Crystal; Symmetry; Functional; Formation energy [eV/atom]
ClPrTe; P4/nmm; PET-OMat-S (machine-learned potential); -1.95